Computed values

Formula & Space group & System & Method & Average fractional linewidth Γ/ω at room temperature from the phonon BTE with an ML potential [%] \\
\hline
Hg6B8O15 & P2/c & temperature: 300 & Boltzmann equation in PET-MAD, on a structure that the potential relaxed and DFT didn't & 20.6 \\